According to r²SCAN + T-matrix and Boltzmann transport, an arsenic atom occupying a nitrogen lattice site (As(N)) in beta-N4Si3 (space group P6_3/m) (6h N site, neutral, As relaxed off the site, 1e20 defects/cm³) (remark: this method missed its lab check; this method makes the pure crystal's conductivity far too high) has a mean inverse phonon lifetime at 2 THz from defect-induced force-constant changes alone of 0.47 ns⁻¹, a mean inverse phonon lifetime at 3 THz from defect-induced force-constant changes alone of 6.5 ns⁻¹, a mean inverse phonon lifetime at 4 THz from defect-induced force-constant changes alone of 11 ns⁻¹, a mean inverse phonon lifetime at 6 THz from defect-induced force-constant changes alone of 110 ns⁻¹, a mean inverse phonon lifetime at 8 THz from defect-induced force-constant changes alone of 130 ns⁻¹ and a mean inverse phonon lifetime at 12 THz from defect-induced force-constant changes alone of 110 ns⁻¹.